Computed values

formula	space group	system	functional	remark	result
bare W(110) slab	-	S atom (bonded to 4 W of the surface) of reacted COS (split into CO (on W) and S (on W)), surface concentration Γ = 0.88 nm⁻²	r2SCAN on r2SCAN+rVV10 geometries	other products may be lower	Bader charge of S (ground state) -0.88 e; Bader charge of S (with the core hole, counting its charge) -0.67 e; adsorbate's gain of Bader electrons with the core hole (which overstates the charge transfer) 0.79
tantalum metal (Ta)	P42/mnm	diffusion of interstitial S, highest-energy transition state for [001] diffusion, S with 6 Ta nearest neighbours, displaced host Ta	r²SCAN	-	Bader charge of S -1.54 e; Bader volume of S 16.0 Å³
pristine InP(110)	-	S atom (in SH; bonded to H, and to In of the surface) of the adsorbed product of the step H2S → SH* + H* (H2S dissociates at a bond to H), surface concentration Γ = 0.68 nm⁻²	r2SCAN on r2SCAN+rVV10 geometries	the product may have lower forms	Bader charge of S (ground state) -0.44 e; Bader charge of S (with the core hole, counting its charge) -0.28 e; adsorbate's gain of Bader electrons with the core hole (which overstates the charge transfer) 0.43
cobalt (Co)	Fm-3m	one sulfur atom captured by a single vacancy, ferromagnetic phase, 12 Co in the first coordination shell of S	RPBE	-	Bader charge of S -0.76 e; Bader volume of S 14.9 Å³; magnetic moment of S 0.09 μB; change in total magnetic moment from the perfect crystal -1.9 μB